Crystal, System, Method, Remark, Quadrupole coupling C_Q of ¹⁷O [MHz]
amorphous InGaZnO4 (cooled at 3 K/ps), "O atom (bonded to 4 In; 2.64 Å from the defect) at interstitial H (charge -1; as H on metal; nearest metals In at 1.8 Å, Ga at 2.1 Å, Ga at 2.6 Å, Ga at 2.8 Å and Ga at 2.8 Å)", LAK on r²SCAN geometries, such values missed their lab check; a learned potential made the glass; usually not the lowest form at this charge; includes a lasting rearrangement of the glass, 3.16